Q: What does DFT-HSE06 give for substitutional Sb on the Mg site (Sb_Mg) in Mg₃CdTe₄ (P4̄3m, cubic) (alloy with an ordered atomic arrangement)?
A: The ZPL energy for hole capture by the 0 charge state is 1.73 eV, the reorganisation energy λ for hole capture by a centre of charge 0 is 0.82 eV, the average phonon energy for hole capture in charge state 0 is 12 meV, the Huang–Rhys factor (lower bound) for hole capture in the 0 charge state is 67.7, the ΔEb (classical, nonradiative hole capture, q = 0) is 0.26 eV and the free-to-bound emission peak (radiative hole capture, initial q = 0) is 0.92 eV.

Q: What does DFT-HSE06 give for substitutional Sc on the Al site paired with substitutional B on the Al site (Sc_Al–B_Al) in AlN (charge -1, spin 1/2, about C1 symmetry, nucleus: N with 1 B at 1.55 Å, 2 Al at 1.91 to 1.93 Å and 1 Sc at 2.11 Å, 2.11 Å from the atom with the most spin)?
A: The ¹⁴N HFC principal value Aii (lowest in magnitude) is 23.1 MHz, the nitrogen-14 hyperfine interaction tensor eigenvalue with the middle absolute value is 23.5 MHz, the principal ¹⁴N hyperfine coupling constant of largest magnitude is 28.4 MHz and the core-polarization contribution to the ¹⁴N isotropic hyperfine coupling constant is -0.48 MHz.